{"compound": "MgMnPt₄Au₂N₂", "space_group": "I4/mmm, No. 139", "method": "HSE06 hybrid DFT", "remark": "not the ground state", "volume [Å³/atom]": 14.1}